At the HSE06 level, TaWIrPt5 [Amm2] shows a lowest zone-center optical phonon frequency (negative if imaginary) of 73.91 cm⁻¹. According to HSE06, KFeO3 [Pm-3m] has a lowest zone-center optical phonon frequency (negative if imaginary) of 92.30 cm⁻¹. At the Stillinger-Weber (force field) level, CdHg2S2Se [Cmc21] shows a lowest zone-center optical phonon frequency (negative if imaginary) of 59.59 cm⁻¹. At the LDA level, Ca8Co [Fm-3m] shows a lowest zone-center optical phonon frequency (negative if imaginary) of 69.92 cm⁻¹. At the PET-OMat-S (machine-learned potential) level, Sr2PdPt5Al4 [Cmmm] shows a lowest zone-center optical phonon frequency (negative if imaginary) of 50.94 cm⁻¹. According to PBEsol, WNi8 [I4/mmm] has a lowest zone-center optical phonon frequency (negative if imaginary) of 151.7 cm⁻¹. At the PET-OMat-S (machine-learned potential) level, Hf2InN [R-3m] shows a lowest zone-center optical phonon frequency (negative if imaginary) of 82.16 cm⁻¹. According to MACE-MPA-0 (machine-learned potential), La2Cr3Si [P63/mmc] has a lowest zone-center optical phonon frequency (negative if imaginary) of -46.33 cm⁻¹. At the SevenNet-0 (machine-learned potential) level, Y2CrNiGe4 [Amm2] (remark: not the ground state) shows a lowest zone-center optical phonon frequency (negative if imaginary) of -52.21 cm⁻¹. According to EAM (force field), TiMo6 [Fmmm] has a lowest zone-center optical phonon frequency (negative if imaginary) of 60.07 cm⁻¹. At the SevenNet-0 (machine-learned potential) level, Ti2FeCoSb2 [R3m] shows a lowest zone-center optical phonon frequency (negative if imaginary) of 74.74 cm⁻¹. According to PBEsol, LaGa2 [P6/mmm] has a lowest zone-center optical phonon frequency (negative if imaginary) of 55.82 cm⁻¹.